Simulation summary

| crystal | space group | case | theory | highest principal refractive index at 1550 nm |
|---|---|---|---|---|
| rhombohedral Mg3In2S6 | R3 | - | r2SCAN+rVV10 with the gap of HSE06, with independent particles | 2.16 |
| cubic Au2S | Pn-3m | - | r2SCAN with the gap of HSE06, with independent particles | 2.64 |
| MgInAlS4 | I-4 | - | r2SCAN+rVV10 with the gap of HSE06, with independent particles | 2.16 |
| orthorhombic Cu3SbS3 | P212121 | - | r2SCAN with the gap of HSE06, with independent particles | 3.06 |
| monoclinic SiC4N4H10 | C2/c | - | r2SCAN with the gap of HSE06, with independent particles | 1.78 |
| tetragonal AgCuCdGeSe4 | I-4 | - | r2SCAN with the gap of HSE06, with independent particles | 3.08 |
| SrBi2Ta2O9 | I4/mmm | gap: HSE06, wavelength: 1550, height: 310 | r2SCAN with the gap of HSE06, with independent particles | 2.27 |
| trigonal MgBe2P2 | P-3m1 | - | r2SCAN with the gap of HSE06, with independent particles | 3.01 |
| monoclinic Cu2CdSiTe2S2 | C2 | - | r2SCAN+rVV10 with the gap of HSE06, with independent particles | 2.94 |
| Li3VO4 | Pmn21 | gap: own, wavelength: 1550, height: 310 | r2SCAN, with independent particles | 1.96 |
| chalcopyrite BeSiAs2 | - | - | r2SCAN with the gap of HSE06, with independent particles | 3.09 |
| tetragonal Al2SiTe | I-42d | - | r2SCAN with the gap of HSE06, with independent particles | 3.12 |
| orthorhombic InGa2N3 | Cmc21 | - | r2SCAN with the gap of HSE06, with independent particles | 2.37 |
| AgZn2InS4 | I-4 | - | r2SCAN with the gap of HSE06, with independent particles | 2.40 |